When substitutional Ru on one Si site 1.9 Å below the Si-terminated PtSi(011) surface (unit cell with b < a < c, Ru leaves the site during geometry optimization) is calculated with rev-vdW-DF2 (remark: a whole plane shifted sideways, so it may depend on the slab's size; metastable, as a structure with a displaced host atom lies lower), the Ru height above the topmost atoms of the clean surface is -2.32 Å, the displacement Δr of Ru from its nominal lattice site is 1.29 Å, the Ru–Si NN distance is 2.32 Å, the Ru–Pt NN distance is 2.66 Å, the Bader charge of the ruthenium atom is -0.35 e and the max. host atom displacement is 0.96 Å.
We ran rev-vdW-DF2 on substitutional Ru at a top-layer Al site of the Al/Sc-terminated Al3Sc(111) surface (Ru displaced from the lattice site after relaxation) and found that its Ru height above the topmost atoms of the clean surface is -1.08 Å, its displacement Δr of Ru from its nominal lattice site is 2.03 Å, its Ru–Al NN distance is 2.41 Å, its Bader charge of the ruthenium atom is -2.95 e and its max. host atom displacement is 0.54 Å.
When Ru in place of one N atom 2.4 Å below the N-terminated ε-TaN(10-11) surface (Ru relaxes off the site) is calculated with rev-vdW-DF2 (remark: metastable, as a structure with a displaced host atom lies over 1 eV lower), the Ru height above the topmost atoms of the clean surface is -1.89 Å, the displacement Δr of Ru from its nominal lattice site is 0.82 Å, the Ru–N NN distance is 2.14 Å, the Ru–Ta NN distance is 2.27 Å, the Bader charge of the ruthenium atom is -0.96 e and the max. host atom displacement is 0.60 Å.
When a substitutional Ru impurity at a lattice site 2.2 Å beneath the (110) surface of Ta is calculated with rev-vdW-DF2, the Ru height above the topmost atoms of the clean surface is -2.28 Å, the displacement Δr of Ru from its nominal lattice site is 0.03 Å, the Ru–Ta NN distance is 2.69 Å, the Bader charge of the ruthenium atom is -1.19 e and the max. host atom displacement is 0.13 Å.
We ran rev-vdW-DF2 on Ru in place of one Ni atom 4.0 Å below the ferromagnetic Ni(111) surface and found that its Ru height above the topmost atoms of the clean surface is -3.98 Å, its displacement Δr of Ru from its nominal lattice site is 0.03 Å, its Ru–Ni NN distance is 2.48 Å, its Bader charge of the ruthenium atom is -0.03 e, its change in the slab's magnetic moment is -0.1 μB and its max. host atom displacement is 0.07 Å.
When Ru in place of one Al atom 4.4 Å below the Al/Ir-terminated IrAl(110) surface is calculated with rev-vdW-DF2, the Ru height above the topmost atoms of the clean surface is -4.35 Å, the displacement Δr of Ru from its nominal lattice site is 0.04 Å, the Ru–Ir NN distance is 2.59 Å, the Ru–Al NN distance is 2.95 Å, the Bader charge of the ruthenium atom is 0.09 e and the max. host atom displacement is 0.09 Å.
When substitutional Ru at the Al site 2.1 Å below the Al/Ni-terminated NiAl(110) surface is calculated with rev-vdW-DF2, the Ru height above the topmost atoms of the clean surface is -2.10 Å, the displacement Δr of Ru from its nominal lattice site is 0.03 Å, the Ru–Ni NN distance is 2.48 Å, the Ru–Al NN distance is 2.78 Å, the Bader charge of the ruthenium atom is -0.67 e and the max. host atom displacement is 0.15 Å.
When substitutional Ru on one Al site 5.4 Å below the Al-terminated Al3Ti(110) surface is calculated with rev-vdW-DF2, the Ru height above the topmost atoms of the clean surface is -5.36 Å, the displacement Δr of Ru from its nominal lattice site is 0.03 Å, the Ru–Al NN distance is 2.67 Å, the Ru–Ti NN distance is 2.75 Å, the Bader charge of the ruthenium atom is -2.28 e and the max. host atom displacement is 0.10 Å.